With PBEsol, with HSE06's band energies, we obtain for r-BS [R-3m] (carriers: electrons) (remark: not converged) a basal-plane electron mobility of 88 cm²/Vs.